First-principles data

## wurtzite AlN with Mg on 25% of the cation sites and W on 8.33% of the cation sites, stress-free, one quasi-random Al32Mg12W4N48 cell, single domain
HSE06 results
remark: not checked against measurements
C11: 298 GPa
C12: 118 GPa
C13: 102 GPa
C33: 245 GPa
C44: 93 GPa

## w-Zn0.67Mg0.33O:Be with Be at 8.33% of cation sites, stress-free, one quasi-random Zn28Mg16Be4O48 cell, single domain
PBEsol results
remark: not checked against measurements
C11: 204 GPa
C12: 115 GPa
C13: 103 GPa
C33: 195 GPa
C44: 44 GPa

## polar orthorhombic (Pca21) ZrO2 with Mg on 6.25% of the cation sites and compensating vacancies on 3.12% of the O sites, (001) film at +2% biaxial strain, one quasi-random Zr30Mg2O62 cell, single domain, axis 1 the long one and 3 along the polarization as counted from fluorite
r2SCAN results
remark: not checked against measurements; the polar phase is strongly distorted
C11: 188 GPa
C22: 317 GPa
C33: 341 GPa
C23: 100 GPa
C13: 53 GPa
C12: 41 GPa

## HfO2 in the polar orthorhombic Pca2_1 structure with Al replacing 12.5% and Si replacing 6.25% of the cations, charge-balanced by vacancies on 3.12% of the O sites, stress-free, one quasi-random Hf26Al4Si2O62 cell, single domain, axis 1 the long one and 3 along the polarization as counted from fluorite
r²SCAN+rVV10 results
remark: not checked against measurements
C11: 300 GPa
C22: 353 GPa
C33: 345 GPa
C23: 119 GPa
C13: 105 GPa
C12: 134 GPa